{"formula": "Pt3RhSr2Si4", "sg": "P-4m2, #115", "case": "point defect Rh_i (q = 0), 30-atom cell", "xc": "r²SCAN", "max. displacement of host atoms [angstrom]": 0.644}
{"formula": "SnNbTi2", "sg": "Fm-3m, #225", "case": "point defect Al_Sn, 1 in 8", "xc": "GGA-PBEsol", "DOS within ~0.4 eV of EF [states/eV per atom]": 0.793}
{"formula": "Al4Ga3P2As5", "sg": "R3m, #160", "case": "point defect Ge_As (site 1 of 5), 1 in 15", "xc": "GGA-PBEsol", "energy of substitution [eV]": 1.2}
{"formula": "LiLa2O3H", "sg": "Immm", "case": "(010) surface, 7.5 Å film", "xc": "HSE", "electron affinity χ [eV]": 1.1}
{"formula": "ZnHgBe2S4", "sg": "Cm, #8", "case": "(010) face, 9.2 Å film", "xc": "HSE", "calculated electronic band gap [eV]": 3.2}
{"formula": "Si2CGe", "sg": "Cmm2, #35", "case": "point defect V_C (q = 0) (site 2 of 2), 32-atom cell", "xc": "r²SCAN", "average outward movement of the atoms coordinating the defect site [angstrom]": 0.110, "max. displacement of host atoms [angstrom]": 0.604}
{"formula": "Mo5Nb4", "sg": "I4/mmm, #139", "xc": "mBEEF", "DOS within ~0.4 eV of EF [states/eV per atom]": 0.587}
{"formula": "CrMgRbBr6", "sg": "P312, #149", "xc": "GGA-PBEsol", "lowest zone-center optical phonon frequency (negative if imaginary) [cm^-1]": 42.03}
{"formula": "PtIr3", "sg": "P4/mmm, #123", "case": "point defect Fe_Pt, 1 in 8", "xc": "PBEsol+DMFT", "largest paramagnetic-state d-shell local moment at long times [μB]": 2.424, "largest unscreened (instantaneous) d-shell local moment [μB]": 2.738}
{"formula": "wurtzite SiC", "case": "point defect Se_C, 1 in 36", "xc": "DFT-LDA", "remark": "doubtful", "net spin magnetisation per cell [μB]": 0.000}
{"formula": "PbGeI4", "sg": "C2/m", "case": "sheet, 1 layer", "xc": "HSE", "electron effective mass [m_0]": 0.25}
{"formula": "SrBaGe2", "sg": "Pmc2_1, #26", "case": "point defect V_Ba (q = 0), 32-atom cell, from the pure elements", "xc": "r²SCAN", "ΔEf [eV]": 2.1}
{"formula": "CaMg4Pd2", "sg": "P42/mnm", "xc": "MACE-MPA-0 (machine-learned potential)", "remark": "without LO-TO splitting", "top zone-centre optical mode [cm^-1]": 302}
{"formula": "Al5Ga3P5As3", "sg": "Cm, #8", "case": "point defect Si_Ga (site 3 of 3), 1 in 6", "xc": "DFT-LDA", "calculated maximum gap around the Fermi energy [eV]": 1.228, "calculated highest occupied to lowest unoccupied eigenvalue gap [eV]": 0.000}
{"formula": "ReCs2FBr5", "sg": "I4mm, #107", "case": "(100) face, 14.9 Å film", "xc": "HISS", "remark": "not the ground state", "maximum spin magnetic moment on a single atom [μB]": 1.725}
{"formula": "Zr2WTi2C5", "sg": "R3m", "case": "Al substituting for Zr (site 1 of 2), 1 in 8", "xc": "HISS", "DOS within ~0.4 eV of EF [states/eV per atom]": 0.141}